Calculated properties

ZrNbAl (P6₃/mmc) | WC | enthalpy of formation: -0.3 eV/atom
CsKSe (P4₂/mmc), using the CsKS cell parameters | DFT-r2SCAN | wavenumber of the lowest-lying optical phonon at the Brillouin zone centre (negative if imaginary): 44.14 1/cm
Gd₃ScO (Pm-3m) | DFT-HSE06 (remark: not the ground state; without LO-TO splitting) | top zone-centre optical mode: 254 1/cm
Ti₂Co (I4/mmm), external pressure of 4 GPa | DFT (LDA) | net magnetization: 0.0 μ_B/atom
BiCuO₄ (Cmmm), under biaxial strain of +1% in the (001) plane, other dimensions fixed | PET-OMat-S (machine-learned potential) (remark: without LO-TO splitting) | top zone-centre optical mode: 518 1/cm
TlAlPAs (P3m1) | DFT-r2SCAN | theoretical density: 5.588 g cm⁻³ | mean nearest-neighbor separation: 2.473 Å | lattice constant a: 4.120 Å | lattice parameter c: 13.63 Å | mean bond length between the Tl site and its 4 nearest neighbours: 2.612 Å
KF₂ (R-3m) | DFT (LDA) | calculated minimum direct band gap: 1.680 eV
ordered LaIn₀.₅Al₀.₅ (P4/mmm) | SCAN+rVV10 | V/N: 29 Å³ per atom